Calculated properties

DFT-r2SCAN run on Y3MgIr3Zn2 [Amm2] (remark: metallic, and in good metals electrons carry most of the heat) finished: B/G ratio = 2.73, longitudinal sound velocity = 4.21 km s⁻¹, transverse speed of sound = 2.09 km s⁻¹, Debye-averaged speed of sound = 2.35 km s⁻¹, Debye characteristic temperature = 260 K, minimum lattice thermal conductivity κ_min = 0.65 W m⁻¹ K⁻¹
r²SCAN+U run on Ge3MoF9 [Cc] finished: B/G ratio = 2.31, longitudinal sound velocity = 2.29 km s⁻¹, transverse speed of sound = 1.20 km s⁻¹, Debye-averaged speed of sound = 1.34 km s⁻¹, Debye characteristic temperature = 155 K, minimum lattice thermal conductivity κ_min = 0.39 W m⁻¹ K⁻¹
DFT-r2SCAN run on BaMgPdZn2 [Imm2] (remark: metallic, and in good metals electrons carry most of the heat) finished: B/G ratio = 2.75, longitudinal sound velocity = 3.50 km s⁻¹, transverse speed of sound = 1.73 km s⁻¹, Debye-averaged speed of sound = 1.94 km s⁻¹, Debye characteristic temperature = 204 K, minimum lattice thermal conductivity κ_min = 0.48 W m⁻¹ K⁻¹
DFT-r2SCAN run on Ba2AgIn2 [C2/m] (remark: metallic, and in good metals electrons carry most of the heat) finished: B/G ratio = 2.05, longitudinal sound velocity = 2.86 km s⁻¹, transverse speed of sound = 1.56 km s⁻¹, Debye-averaged speed of sound = 1.74 km s⁻¹, Debye characteristic temperature = 162 K, minimum lattice thermal conductivity κ_min = 0.32 W m⁻¹ K⁻¹
r²SCAN+rVV10 run on C4H8Cl3MoO2 [P-1] finished: B/G ratio = 1.78, longitudinal sound velocity = 3.23 km s⁻¹, transverse speed of sound = 1.83 km s⁻¹, Debye-averaged speed of sound = 2.03 km s⁻¹, Debye characteristic temperature = 266 K, minimum lattice thermal conductivity κ_min = 0.74 W m⁻¹ K⁻¹
DFT-r2SCAN run on Zr3Pd4Bi4 [Pm] (remark: metallic, and in good metals electrons carry most of the heat) finished: B/G ratio = 3.29, longitudinal sound velocity = 3.46 km s⁻¹, transverse speed of sound = 1.61 km s⁻¹, Debye-averaged speed of sound = 1.81 km s⁻¹, Debye characteristic temperature = 191 K, minimum lattice thermal conductivity κ_min = 0.46 W m⁻¹ K⁻¹
DFT-r2SCAN run on HfNi8 [I4/mmm] (remark: metallic, and in good metals electrons carry most of the heat) finished: B/G ratio = 2.24, longitudinal sound velocity = 5.61 km s⁻¹, transverse speed of sound = 2.97 km s⁻¹, Debye-averaged speed of sound = 3.31 km s⁻¹, Debye characteristic temperature = 438 K, minimum lattice thermal conductivity κ_min = 1.3 W m⁻¹ K⁻¹
DFT-r2SCAN run on ordered TiMnFeGe0.5Si0.5 [P-4m2] (remark: metallic, and in good metals electrons carry most of the heat) finished: B/G ratio = 2.84, longitudinal sound velocity = 5.35 km s⁻¹, transverse speed of sound = 2.62 km s⁻¹, Debye-averaged speed of sound = 2.94 km s⁻¹, Debye characteristic temperature = 369 K, minimum lattice thermal conductivity κ_min = 1.1 W m⁻¹ K⁻¹
DFT-r2SCAN run on W4MoCr [P4/mmm] (remark: metallic, and in good metals electrons carry most of the heat) finished: B/G ratio = 2.12, longitudinal sound velocity = 5.53 km s⁻¹, transverse speed of sound = 2.98 km s⁻¹, Debye-averaged speed of sound = 3.32 km s⁻¹, Debye characteristic temperature = 400 K, minimum lattice thermal conductivity κ_min = 1.0 W m⁻¹ K⁻¹
DFT-r2SCAN run on La2Mg3Ag [Pmm2] (remark: metallic, and in good metals electrons carry most of the heat) finished: B/G ratio = 1.85, longitudinal sound velocity = 3.75 km s⁻¹, transverse speed of sound = 2.10 km s⁻¹, Debye-averaged speed of sound = 2.34 km s⁻¹, Debye characteristic temperature = 232 K, minimum lattice thermal conductivity κ_min = 0.49 W m⁻¹ K⁻¹
DFT-r2SCAN run on Na3Mg2SbS6 [C2/m] finished: B/G ratio = 1.46, longitudinal sound velocity = 5.65 km s⁻¹, transverse speed of sound = 3.38 km s⁻¹, Debye-averaged speed of sound = 3.74 km s⁻¹, Debye characteristic temperature = 409 K, minimum lattice thermal conductivity κ_min = 0.93 W m⁻¹ K⁻¹
DFT-r2SCAN run on sodium beryllate [P21/c] finished: B/G ratio = 2.20, longitudinal sound velocity = 6.32 km s⁻¹, transverse speed of sound = 3.36 km s⁻¹, Debye-averaged speed of sound = 3.76 km s⁻¹, Debye characteristic temperature = 493 K, minimum lattice thermal conductivity κ_min = 1.4 W m⁻¹ K⁻¹
r²SCAN+rVV10 run on Rb2Li2CeSe4 [C2/m] finished: B/G ratio = 1.75, longitudinal sound velocity = 3.56 km s⁻¹, transverse speed of sound = 2.03 km s⁻¹, Debye-averaged speed of sound = 2.25 km s⁻¹, Debye characteristic temperature = 222 K, minimum lattice thermal conductivity κ_min = 0.47 W m⁻¹ K⁻¹
DFT-r2SCAN run on Ba2Sr3Al5Sn [P-6m2] (remark: metallic, and in good metals electrons carry most of the heat) finished: B/G ratio = 1.68, longitudinal sound velocity = 4.00 km s⁻¹, transverse speed of sound = 2.30 km s⁻¹, Debye-averaged speed of sound = 2.56 km s⁻¹, Debye characteristic temperature = 244 K, minimum lattice thermal conductivity κ_min = 0.49 W m⁻¹ K⁻¹
DFT-r2SCAN run on RbSm3F10 [Fm-3m] finished: B/G ratio = 2.12, longitudinal sound velocity = 5.03 km s⁻¹, transverse speed of sound = 2.71 km s⁻¹, Debye-averaged speed of sound = 3.02 km s⁻¹, Debye characteristic temperature = 366 K, minimum lattice thermal conductivity κ_min = 0.96 W m⁻¹ K⁻¹
DFT-r2SCAN run on NbRu2Zn [Fm-3m] (remark: metallic, and in good metals electrons carry most of the heat) finished: B/G ratio = 2.68, longitudinal sound velocity = 5.85 km s⁻¹, transverse speed of sound = 2.92 km s⁻¹, Debye-averaged speed of sound = 3.27 km s⁻¹, Debye characteristic temperature = 400 K, minimum lattice thermal conductivity κ_min = 1.1 W m⁻¹ K⁻¹